Cu2P (Fm-3m)
functional: PBEsol
stiffness matrix element C44: 61.43 GPa
Hill-averaged Poisson ratio: 0.336
polycrystalline longitudinal elastic wave velocity v_l: 5.602 km s⁻¹
transverse wave speed c_T in a polycrystalline solid: 2.783 km s⁻¹
Debye characteristic temperature from elastic data: 393.1 K